## MoWC2 (P-6m2, No. 187), (10-10) face
BEEF-vdW, on RPBE's structures results
BEEF-vdW nitrogen adsorption energy E_ads: -1.27 eV